amorphous ternary oxide containing indium and gallium in a mole ratio of 1 to 1, O atom (bonded to 2 In and 1 Ga at 1.83 to 2.25 Å), defect-free, quenched sample 3 by LAK on r2SCAN geometries (remark: such values missed their lab check; a learned potential made the glass) -> NQCC C_Q for ¹⁷O 4.17 MHz
non-crystalline InGaZnO₄ formed by cooling at 3 kelvin per picosecond, O atom (bonded to 2 In and 1 Zn; 3.16 Å from the defect) at interstitial H (charge -1; as a hydroxyl; nearest metals Ga at 2.5 Å, Zn at 2.5 Å, In at 2.6 Å, In at 2.6 Å and Zn at 3.3 Å) by r²SCAN (remark: such values missed their lab check; a learned potential made the glass; it may ionize in a larger cell; metals trap two of the electrons, and in HSE06 such forms are almost never as stable as charge +1) -> NQCC C_Q for ¹⁷O 4.10 MHz, EFG tensor asymmetry 0.69
amorphous In-Zn oxide (In:Zn = 5:1), O atom (bonded to 4 In at 2.06 to 2.24 Å), defect-free, quenched sample 2 by LAK on r2SCAN geometries (remark: such values missed their lab check; a learned potential made the glass) -> NQCC C_Q for ¹⁷O 2.05 MHz
amorphous InGaZnO_x (In/Ga/Zn molar ratio 2/2/1), O atom (bonded to 1 In, 1 Ga and 1 Zn at 1.83 to 2.06 Å), defect-free, quenched sample 3 by HSE06 on r2SCAN geometries (remark: such values missed their lab check; a learned potential made the glass) -> NQCC C_Q for ¹⁷O 6.05 MHz